DFT results

compound	space group	method	remark	energy of mixing from PbO2 and SnO2 in the Pnma structure [meV/atom]
monoclinic Pb3SnO8	Pm	MS0	doubtful: it includes the strain energy of another functional's geometry	12.62